Simulation summary

Cd2Al2O5 [Cc]; r2SCAN; cell volume per atom: 11.1 Å3/atom
MgO₆Ti₃ [R-3, No. 148]; r2SCAN+U; cell volume per atom: 10.9 Å3/atom
Pd6Ge2Bi [P-62c]; r2SCAN+rVV10; cell volume per atom: 16.1 Å3/atom
Li3AgAu2Ga6O12 [P-31m]; r2SCAN; cell volume per atom: 10.4 Å3/atom